DFT results

PBEsol run on V2MgO2F8, 2D sheet finished: electron affinity χ = 6.3 eV
BEEF-vdW run on monoclinic Sn2HfS4Se2 (C2/m) finished: atomic volume = 26 Å3/atom
HSE06 run on rhombohedral BiAlCdTe (R3m), Br replacing Te, site fraction 1/7 finished: calculated largest eigenvalue gap in the neighborhood of the Fermi level = 0.408 eV, calculated gap between the highest occupied and lowest unoccupied levels = 0.000 eV
LDA run on monoclinic AlGa2InS6 (C2/c) finished: effective mass of electrons = 0.15 m_0
PET-OMat-S (machine-learned potential) run on cubic PdScMg2 (F-43m) finished: bulk modulus K = 68 GPa
PET-MAD-S 1.6 (machine-learned potential) run on orthorhombic Au2Nb (Cmcm), (001) surface, 4.8 Å thick film finished: E_surf = 1.2 J m-2
r²SCAN run on tetragonal Al3Pt4Ca2Si (P-4m2), neutral Al-on-Pt antisite defect (site 1 of 3), 30 atoms per supercell finished: D(E) averaged from about 0.4 eV below to about 0.4 eV above EF = 0.442 states/eV per atom
PBEsol run on orthorhombic Bi5Ba (Immm), (100) surface, 5.1 Å thick film (remark: doubtful) finished: D(E) averaged from about 0.2 eV below to about 0.2 eV above EF = 0.401 states/eV per atom
EV93 run on InSb2S4F, sheet finished: calculated largest eigenvalue gap in the neighborhood of the Fermi level = 2.044 eV, calculated gap between the highest occupied and lowest unoccupied levels = 2.044 eV
PBEsol run on monoclinic Pb3SeTe2 (C2/c), (010) surface, 20.2 Å thick film finished: VBM depth below vacuum = 4.6 eV
optB88-vdW run on orthorhombic Zn7PdCa2 (C222) (remark: doubtful) finished: D(E) averaged from about 0.4 eV below to about 0.4 eV above EF = 0.403 states/eV per atom
r²SCAN run on monoclinic PbSrBa2Se4 (P2/m), neutral Pb-on-Se antisite defect (next to 3 Ba, 2 Pb and 1 Sr), 32-atom supercell, referenced to the pure elements finished: E_f = 4.2 eV
HSE06 run on monoclinic AlCuSSe (Cc), (010) surface, 15.3 Å thick film finished: calculated band gap = 2.8 eV
HSE12s run on hexagonal InAg2Au3 (P-6m2), (11-20) surface, 4.4 Å thick film finished: calculated band gap = 0.0 eV
r²SCAN run on tetragonal MgCa4 (I4/m), (101) surface, 11.1 Å thick film finished: D(E) averaged from about 0.2 eV below to about 0.2 eV above EF = 1.123 states/eV per atom
PBEsol run on CuAuYSi2, (100) thin film, thickness ~10 Å, Pd replacing the outermost Au atoms finished: electron work function = 4.3 eV
r²SCAN run on Ni5Pt6Mo, (001) thin film, t_film ≈ 11 Å, surface ∥ parent {110}_tet, Fe replacing the outermost Ni (remark: doubtful) finished: D(E) averaged from about 0.2 eV below to about 0.2 eV above EF = 0.802 states/eV per atom, spin polarization near EF = -46.22 %, largest local magnetic moment (spin contribution) = 3.415 Bohr magnetons
r²SCAN run on Mo15Co (Pm-3m) finished: cell length a = 6.278 Å
MS-PBEl run on tetragonal TaSiTe (P4/nmm), 2D sheet, N = 2 layers finished: electron work function = 4.2 eV
HSE06 run on cubic Y3MgN (Pm-3m), neutral Mg vacancy, 40 atoms per supercell finished: D(E) averaged from about 0.4 eV below to about 0.4 eV above EF = 0.589 states/eV per atom
r2SCAN+D3(BJ) run on tetragonal Zn2MgSe3 (I-4m2) finished: E_f = -1.0 eV atom⁻¹
PET-OMAD-S (machine-learned potential) run on tetragonal Cu3Ag2 (I4/mmm) finished: lowest zone-centre optic mode frequency (negative when imaginary) = 90.53 cm-1
SCAN+rVV10 run on A15 niobium stannide, Mo replacing Sn, site fraction 1/8 finished: D(E) averaged from about 0.4 eV below to about 0.4 eV above EF = 0.966 states/eV per atom
r²SCAN run on tetragonal CrTiHf2N4 (I-4m2) finished: cell length a = 4.411 Å, unit-cell parameter c = 8.738 Å, density ρ = 10.02 g/cc, mean NN distance = 2.162 Å, shortest interatomic contact = 2.127 Å
r²SCAN run on MnNi4Ge (C2/m), (100) surface, 3.7 Å film finished: E_surf = 2.2 J m-2
r²SCAN run on monoclinic NiNbZrP (P2_1/m) finished: shortest interatomic contact = 2.238 Å
r²SCAN run on monoclinic Zn4CrHf7N4 (Cm) finished: D(E) averaged from about 0.4 eV below to about 0.4 eV above EF = 0.385 states/eV per atom, spin polarization near EF = 4.51 %, largest local magnetic moment (spin contribution) = 2.261 Bohr magnetons, Cr2ZnN–Hf2ZnN mixing energy (P63/mmc endmembers as reference) = -6.667 meV per atom
PBEsol run on Ti5Ru4Zn (P4/mmm), neutral Ru vacancy (site 2 of 2), 40-atom cell, from the pure elements finished: E_f = 3.0 eV
PBEsol run on orthorhombic Al10Pt4NbTa (Cmmm) finished: D(E) averaged from about 0.4 eV below to about 0.4 eV above EF = 0.413 states/eV per atom, Voigt–Reuss–Hill shear modulus = 65.24 GPa, Hill Young's modulus EH = 170.8 GPa, max. Γ phonon freq. (computed cell) = 402.0 cm-1, Poisson's ratio (Voigt–Reuss–Hill average) = 0.309, longitudinal sound velocity vl (polycrystalline) = 5.100 km/s
r²SCAN run on hexagonal Cu4Hf3Si2 (P-62m), neutral Si vacancy, 27 atoms per supercell finished: D(E) averaged from about 0.4 eV below to about 0.4 eV above EF = 0.438 states/eV per atom
HSE06 run on tetragonal ZrHfCSi (P4/mmm), (110) surface, 10.0 Å thick film (remark: doubtful) finished: electron work function = 4.6 eV
HSEsol run on orthorhombic Au2PdMg8 (Immm), (001) surface, 6.2 Å thick film finished: calculated band gap = 0.0 eV